As1 C2 S1 V4 in No. 187 by DFT (r2SCAN) -> permittivity at 633 nm (ε1) -2.1, permittivity at 633 nm (ε2) 17
Al2 B28 Zn1 in No. 1 by r²SCAN + spin-orbit coupling -> r2SCAN gap with the coupling 0.83 eV
N1 S2 Sc6 in No. 14 by DFT (r2SCAN) -> nearest neighbours (Sc–N) 2.21 Å, nearest neighbours (Sc–S) 2.57 Å
Au4 La3 Si4 in No. 71 by DFT (r2SCAN) -> mean interband ε2 from 800 to 2500 nm 29
B1 Ir2 Zn1 in No. 194 by DFT (r2SCAN) -> nearest neighbours (Ir–B) 2.18 Å, nearest neighbours (Ir–Zn) 2.70 Å
Sn1 Ti4 Zn3 in No. 51 by DFT (r2SCAN) -> electrons per atom (filled shells, Ti 3d) 3.1, band centre from the Fermi level (filled shells, Ti 3d) -1.64 eV, electrons per atom (filled shells, Zn 3d) 9.9, band centre from the Fermi level (filled shells, Zn 3d) -7.43 eV, electrons per atom (filled shells, Sn 5s) 1.4, band centre from the Fermi level (filled shells, Sn 5s) -8.49 eV
Nb3 S2 Te4 in No. 12 by r²SCAN+rVV10 -> bulk modulus 36 GPa
Ag2 Cu1 Y4 Zn1 in No. 166 by DFT (r2SCAN) -> colour CIELAB (L*) 72, colour CIELAB (a*) 0.00, colour CIELAB (b*) 10, colour CIELAB (C*) 10